First-principles data

Formula & Space group & Method & G-modulus [GPa] & Young's modulus [GPa] \\
\hline
BaTi4O6 & P4/mmm, tetragonal & r²SCAN+U & 98 & 248 \\